compound & system & theory & remark & per-cell infrared absorption intensity summed over x and y in the surface plane [km/mol] \\
\hline
α-cristobalite SiO2(101) with 4.9 single silanols per nm² & band of the bend of OH bonded to Hf and Si (one mode per cell) at the reacting site after the step O-Hf(OMe)3* + H2O → O-Hf(OH)(OMe)2* + MeOH (earlier: Hf(OMe)4 monomer binds at O-H and loses OMe as MeOH), 1.6 nm² cell & GGA-PBEsol & not checked against measurements; the product may have lower forms; rough, from few k-points & 320 \\